{"formula": "YIrBN", "sg": "P4/nmm", "xc": "DFT-r2SCAN", "electric field gradient (EFG) Vzz at boron nuclei [×10²¹ V/m²]": -0.98, "modulus of the boron nuclear quadrupole coupling e²Qq/h [MHz]": 0.965, "highest-frequency B NQR line [MHz]": 0.483}
{"formula": "NiPtGa", "sg": "Pnma", "xc": "DFT-r2SCAN", "electric field gradient (EFG) Vzz at platinum nuclei [×10²¹ V/m²]": -12.7, "Pt quadrupolar asymmetry parameter ηQ": 0.25}
{"formula": "Ba₂RhIr", "sg": "R3m", "xc": "r²SCAN+rVV10", "electric field gradient (EFG) Vzz at iridium nuclei [×10²¹ V/m²]": 19.5, "Ir quadrupolar asymmetry parameter ηQ": 0.00, "modulus of the iridium nuclear quadrupole coupling e²Qq/h [MHz]": 384, "highest-frequency Ir NQR line [MHz]": 192}
{"formula": "Y₅Fe", "sg": "C2/m", "xc": "DFT-r2SCAN", "electric field gradient (EFG) Vzz at iron nuclei [×10²¹ V/m²]": -3.42, "Fe quadrupolar asymmetry parameter ηQ": 0.96}
{"formula": "HgPuO₄", "sg": "P2₁/c", "xc": "r²SCAN+U", "electric field gradient (EFG) Vzz at mercury nuclei [×10²¹ V/m²]": -61.5, "Hg quadrupolar asymmetry parameter ηQ": 0.44, "modulus of the mercury nuclear quadrupole coupling e²Qq/h [MHz]": 575, "highest-frequency Hg NQR line [MHz]": 297}
{"formula": "Y₇IrBr₁₂", "sg": "R3̄", "xc": "r²SCAN+rVV10", "electric field gradient (EFG) Vzz at iridium nuclei [×10²¹ V/m²]": -1.21, "Ir quadrupolar asymmetry parameter ηQ": 0.00, "modulus of the iridium nuclear quadrupole coupling e²Qq/h [MHz]": 23.9, "highest-frequency Ir NQR line [MHz]": 12.0}
{"formula": "Rb₄IrO₄", "sg": "C2/m", "xc": "DFT-r2SCAN", "electric field gradient (EFG) Vzz at iridium nuclei [×10²¹ V/m²]": 54.1, "Ir quadrupolar asymmetry parameter ηQ": 0.01, "modulus of the iridium nuclear quadrupole coupling e²Qq/h [MHz]": 1068, "highest-frequency Ir NQR line [MHz]": 534}
{"formula": "MgPdPt₂", "sg": "P4/mmm", "xc": "DFT-r2SCAN", "electric field gradient (EFG) Vzz at platinum nuclei [×10²¹ V/m²]": -8.68, "Pt quadrupolar asymmetry parameter ηQ": 0.69}
{"formula": "Y₃Sc₃IrGe₂", "sg": "Amm2", "xc": "DFT-r2SCAN", "electric field gradient (EFG) Vzz at iridium nuclei [×10²¹ V/m²]": 7.15, "Ir quadrupolar asymmetry parameter ηQ": 0.35, "modulus of the iridium nuclear quadrupole coupling e²Qq/h [MHz]": 141, "highest-frequency Ir NQR line [MHz]": 72.0, "Ge quadrupolar asymmetry parameter ηQ": 0.19}
{"formula": "IrSn₄", "sg": "Ccce", "xc": "DFT-r2SCAN", "electric field gradient (EFG) Vzz at iridium nuclei [×10²¹ V/m²]": 6.95, "Ir quadrupolar asymmetry parameter ηQ": 0.28, "modulus of the iridium nuclear quadrupole coupling e²Qq/h [MHz]": 137, "highest-frequency Ir NQR line [MHz]": 69.5}
{"formula": "K₂LaNpTe₄", "sg": "P2/m", "xc": "r²SCAN+rVV10", "electric field gradient (EFG) Vzz at lanthanum nuclei [×10²¹ V/m²]": 1.75, "La quadrupolar asymmetry parameter ηQ": 0.23}
{"formula": "Sc₂PtGa₃", "sg": "P3m1", "xc": "DFT-r2SCAN", "electric field gradient (EFG) Vzz at platinum nuclei [×10²¹ V/m²]": 10.9, "Pt quadrupolar asymmetry parameter ηQ": 0.00}
{"formula": "HfPtAl₅", "sg": "P4/mmm", "xc": "DFT-r2SCAN", "electric field gradient (EFG) Vzz at platinum nuclei [×10²¹ V/m²]": 10.8, "Pt quadrupolar asymmetry parameter ηQ": 0.00}
{"formula": "LaY₂Mg", "sg": "P4mm", "xc": "DFT-r2SCAN", "electric field gradient (EFG) Vzz at lanthanum nuclei [×10²¹ V/m²]": -6.14, "La quadrupolar asymmetry parameter ηQ": 0.16, "modulus of the lanthanum nuclear quadrupole coupling e²Qq/h [MHz]": 30.6, "highest-frequency La NQR line [MHz]": 6.54, "electric field gradient (EFG) Vzz at magnesium nuclei [×10²¹ V/m²]": 0.12, "Mg quadrupolar asymmetry parameter ηQ": 0.36}
{"formula": "Ac2HgO4", "sg": "C2/m", "xc": "DFT-r2SCAN", "electric field gradient (EFG) Vzz at mercury nuclei [×10²¹ V/m²]": -72.2, "Hg quadrupolar asymmetry parameter ηQ": 0.07, "modulus of the mercury nuclear quadrupole coupling e²Qq/h [MHz]": 676, "highest-frequency Hg NQR line [MHz]": 338}
{"formula": "Y2Ir2Zn", "sg": "C2/c", "xc": "DFT-r2SCAN", "electric field gradient (EFG) Vzz at iridium nuclei [×10²¹ V/m²]": -33.7, "Ir quadrupolar asymmetry parameter ηQ": 0.53, "modulus of the iridium nuclear quadrupole coupling e²Qq/h [MHz]": 665, "highest-frequency Ir NQR line [MHz]": 348}